Calculated properties

SnS₂, two-dimensional crystal by GGA-PBE → ionization energy 6.81 eV